formula, symmetry, functional, result
Y4Sb3, I-43d, r2SCAN+rVV10, average Bader charge of Y 1.49 e; average Bader charge of Sb -1.99 e
Ru6V5Si, "P2/m, No. 10", r2SCAN meta-GGA, average Bader charge of V 1.11 e; average Bader charge of Ru -0.99 e; average Bader charge of Si 0.40 e
MoWGe4, "P4/mmm, No. 123", r2SCAN meta-GGA, average Bader charge of W 0.37 e; average Bader charge of Mo 0.37 e; average Bader charge of Ge -0.18 e
Al4NiFe2, "I4/mmm, No. 139", r2SCAN meta-GGA, average Bader charge of Fe -2.07 e; average Bader charge of Ni -1.84 e; average Bader charge of Al 1.50 e
Sc6TiIn5, Cmmm, r2SCAN meta-GGA, average Bader charge of Sc 1.31 e; average Bader charge of Ti -0.06 e; average Bader charge of In -1.57 e
V3Pd13, Amm2, r2SCAN meta-GGA, average Bader charge of V 1.25 e; average Bader charge of Pd -0.29 e
V3LaO9, "P21/m, No. 11", r2SCAN meta-GGA, average Bader charge of La 2.31 e; average Bader charge of V 2.28 e; average Bader charge of O -1.02 e
Mn2NiSr8N8, "C2/m, No. 12", r2SCAN meta-GGA, average Bader charge of Sr 1.44 e; average Bader charge of Ni 0.05 e; average Bader charge of Mn 0.83 e; average Bader charge of N -1.65 e
Rb2SiAs2, Ibam, r2SCAN+rVV10, average Bader charge of Rb 0.76 e; average Bader charge of Si 1.09 e; average Bader charge of As -1.31 e
FeNaO2, "P41212, No. 92", r2SCAN+U, average Bader charge of Na 0.88 e; average Bader charge of Fe 1.78 e; average Bader charge of O -1.33 e
Pd5Mn2Mg, "I4/mmm, No. 139", r2SCAN meta-GGA, average Bader charge of Mg 1.61 e; average Bader charge of Mn 0.83 e; average Bader charge of Pd -0.66 e
La2Cu4AgGa3, P-4m2, r2SCAN meta-GGA, average Bader charge of La 1.55 e; average Bader charge of Cu -0.46 e; average Bader charge of Ag -0.44 e; average Bader charge of Ga -0.28 e
NiMn2V3P6O24, "R3, No. 146", r2SCAN+U, average Bader charge of Ni 1.48 e; average Bader charge of Mn 1.64 e; average Bader charge of V 2.32 e; average Bader charge of P 3.90 e; average Bader charge of O -1.46 e
ZnNi2La2, "Immm, No. 71", r2SCAN meta-GGA, average Bader charge of La 1.13 e; average Bader charge of Ni -0.89 e; average Bader charge of Zn -0.49 e
SrGe, "Cmcm, No. 63", r2SCAN meta-GGA, average Bader charge of Sr 1.30 e; average Bader charge of Ge -1.30 e
Al6MoTi, "P4/mmm, No. 123", r2SCAN meta-GGA, average Bader charge of Ti 0.87 e; average Bader charge of Mo -2.09 e; average Bader charge of Al 0.20 e
ScNi8P2, C2/m, r2SCAN meta-GGA, average Bader charge of Sc 1.69 e; average Bader charge of Ni -0.08 e; average Bader charge of P -0.53 e
MnCu3Li4O8, "R-3m, No. 166", r2SCAN+U, average Bader charge of Li 0.90 e; average Bader charge of Cu 1.31 e; average Bader charge of Mn 2.00 e; average Bader charge of O -1.19 e
C12H13ClO, "Cc, No. 9", r2SCAN+rVV10, average Bader charge of C 0.08 e; average Bader charge of H 0.04 e; average Bader charge of O -1.16 e; average Bader charge of Cl -0.26 e
Ta2SiTe4, "P21/c, No. 14", r2SCAN+rVV10, average Bader charge of Ta 1.15 e; average Bader charge of Si -0.11 e; average Bader charge of Te -0.55 e
Ag2BaSiTe2Se2, "C2, No. 5", r2SCAN+rVV10, average Bader charge of Ag 0.22 e; average Bader charge of Ba 1.46 e; average Bader charge of Si 1.60 e; average Bader charge of Te -0.68 e; average Bader charge of Se -1.07 e
Zn2PtMg8, "C2/m, No. 12", r2SCAN meta-GGA, average Bader charge of Mg 1.41 e; average Bader charge of Pt -4.70 e; average Bader charge of Zn -3.30 e
Ni15NbGe4, "P4/mmm, No. 123", r2SCAN meta-GGA, average Bader charge of Nb 1.29 e; average Bader charge of Ni -0.14 e; average Bader charge of Ge 0.20 e
Al2Fe2YB, "P4/mmm, No. 123", r2SCAN meta-GGA, average Bader charge of Y 1.61 e; average Bader charge of Fe -1.03 e; average Bader charge of Al 0.65 e; average Bader charge of B -0.84 e
Ga3Au4MnCa2, "P-4m2, No. 115", r2SCAN meta-GGA, average Bader charge of Ca 1.46 e; average Bader charge of Mn 0.76 e; average Bader charge of Au -1.15 e; average Bader charge of Ga 0.31 e
CoPtZnGa, F-43m, r2SCAN meta-GGA, average Bader charge of Co 0.14 e; average Bader charge of Pt -1.22 e; average Bader charge of Zn 0.49 e; average Bader charge of Ga 0.59 e
LiAcS2O8, "P-3m1, No. 164", r2SCAN meta-GGA, average Bader charge of Li 0.93 e; average Bader charge of Ac 2.44 e; average Bader charge of S 4.10 e; average Bader charge of O -1.45 e
La8Ge5Si, "I-4, No. 82", r2SCAN meta-GGA, average Bader charge of La 1.40 e; average Bader charge of Ge -1.86 e; average Bader charge of Si -1.89 e
AlFeNb6, "Pm-3, No. 200", r2SCAN meta-GGA, average Bader charge of Nb 0.20 e; average Bader charge of Fe -0.88 e; average Bader charge of Al -0.31 e
SrF2, "P-62m, No. 189", r2SCAN meta-GGA, average Bader charge of Sr 1.71 e; average Bader charge of F -0.86 e
KCuSe3, C2/c, r2SCAN+rVV10, average Bader charge of K 0.82 e; average Bader charge of Cu 0.44 e; average Bader charge of Se -0.42 e
PtTlRbF6, "P312, No. 149", r2SCAN meta-GGA, average Bader charge of Rb 0.94 e; average Bader charge of Tl 0.90 e; average Bader charge of Pt 2.02 e; average Bader charge of F -0.64 e